Computed values

| Formula | Case | Functional | Remark | Result |
|---|---|---|---|---|
| Si(CH3)3/Ir(111) | - | rev-vdW-DF2 | - | net atoms-in-molecules (AIM) charge of the adsorbate 0.47 e; work function change upon adsorption at one adsorbate per 1.03 nm² -0.49 eV; maximum harmonic vibrational wavenumber of the adsorbate 2986 cm^-1 |
| SiMe3(NMe2) adsorbed on amorphous Si3N4 with 4.3 NH2 and 4.3 NH per nm² | coverage 0.86 per nm², intact | r2SCAN+rVV10 | one small patch, and a learned potential made the glass; the surface is metastable, as it has a lower form | net QTAIM charge of the adsorbate 0.01 e; adsorption-induced vacuum level shift -0.19 eV |
| SiMe3(NHSiMe3) adsorbed on amorphous HfO2 with 6.7 OH per nm² | molecular adsorbate, areal density 0.84 nm⁻² | r2SCAN+rVV10 | one small patch, and a learned potential made the glass | net QTAIM charge of the adsorbate 0.04 e; adsorption-induced vacuum level shift -0.17 eV |
| pyrrole adsorbed on α-quartz SiO2(0001) with 9.7 geminal silanols per nm² | molecular adsorbate, areal density 0.70 nm⁻² | r2SCAN+rVV10 | - | net QTAIM charge of the adsorbate 0.05 e; adsorption-induced vacuum level shift -0.14 eV |
| Zr(NEtMe)4 adsorbed on amorphous InGaZnO4 with 6.9 OH per nm² | molecular adsorbate, areal density 0.43 nm⁻² | r2SCAN+rVV10 | one small patch, and a learned potential made the glass; the surface is metastable, as it has a lower form; at best metastable, as a reacted form is lower in r2SCAN+rVV10 | net QTAIM charge of the adsorbate 0.16 e; adsorption-induced vacuum level shift -0.24 eV |
| SiMe3Cl adsorbed on 4H-SiC(0001), with one OH on each top Si atom | molecular adsorbate, areal density 1.02 nm⁻² | r2SCAN+rVV10 | an idealized termination | net QTAIM charge of the adsorbate 0.01 e; adsorption-induced vacuum level shift -0.31 eV |
| SiF3* on mixed Ru/Si-terminated RuSi(110) (CsCl structure) | - | rev-vdW-DF2 | - | net atoms-in-molecules (AIM) charge of the adsorbate -0.08 e; work function change upon adsorption at one adsorbate per 0.97 nm² 0.79 eV; maximum harmonic vibrational wavenumber of the adsorbate 856 cm^-1 |
| C adatom on Ru(0001) precovered with 3.9 N atoms per nm² | surface cell area 1.02 nm² | rev-vdW-DF2 | the layer rearranges into a higher form than its reference, and a lower one may exist; the search may have missed a lower arrangement of the layer | net atoms-in-molecules (AIM) charge of the adsorbate -0.60 e; change in surface work function after adsorption 0.16 eV; maximum harmonic vibrational wavenumber of the adsorbate 599 cm^-1 |
| NH2/AlN(10-10) adsorption system with a bare substrate | molecular adsorbate, areal density 1.08 nm⁻² | r2SCAN+rVV10 | - | net QTAIM charge of the adsorbate -0.83 e; adsorption-induced vacuum level shift -0.53 eV; magnitude of the net Hirshfeld spin moment on the adsorbate 0.01 μB |
| SiIN(CH3)2 adsorbed on the Si-terminated C54 TiSi2(111) surface | - | rev-vdW-DF2 | - | net atoms-in-molecules (AIM) charge of the adsorbate -0.41 e; work function change upon adsorption at one adsorbate per 1.36 nm² -0.55 eV; maximum harmonic vibrational wavenumber of the adsorbate 3012 cm^-1 |
| Hf(NEtMe)4 adsorbed on Si(100)-(2×1), with one H on each dimer atom | coverage 0.42 per nm², intact | r2SCAN+rVV10 | - | net QTAIM charge of the adsorbate -0.01 e; adsorption-induced vacuum level shift -0.13 eV |
| Rh(CH2CHCHCH) adsorbed on Rh(111) | - | rev-vdW-DF2 | - | net atoms-in-molecules (AIM) charge of the adsorbate -0.16 e; work function change upon adsorption at one adsorbate per 1.01 nm² -0.89 eV; maximum harmonic vibrational wavenumber of the adsorbate 3034 cm^-1 |
| EtSH adsorbed on fluorinated monoclinic ZrO2(-111), with 18.0 F per nm² | molecular adsorbate, areal density 0.75 nm⁻² | r2SCAN+rVV10 | the surface is metastable, as it has a lower form; a bond of the surface opens | net QTAIM charge of the adsorbate 0.16 e; adsorption-induced vacuum level shift -0.59 eV |
| Ru(CH3C(O)CC(CH3)O)(acac)(CO)2 adsorbed on Al-terminated RuAl(100) | acac: acetylacetonate | rev-vdW-DF2 | a bond is so stretched that an adsorbate may be little more than its pieces | net atoms-in-molecules (AIM) charge of the adsorbate -3.45 e; work function change upon adsorption at one adsorbate per 1.61 nm² -0.17 eV; maximum harmonic vibrational wavenumber of the adsorbate 3060 cm^-1 |
| HfCl4 adsorbed on hydroxylated MgO(111), with 13.1 bridging OH per nm² | molecular adsorbate, areal density 1.09 nm⁻² | r2SCAN+rVV10 | - | net QTAIM charge of the adsorbate -0.15 e; adsorption-induced vacuum level shift 3.97 eV |
| TaF5/TiN(100) adsorption system with a bare substrate | molecular adsorbate, areal density 0.86 nm⁻² | r2SCAN+rVV10 | - | net QTAIM charge of the adsorbate -0.67 e; Φ(with adsorbate) − Φ(without adsorbate) 1.29 eV |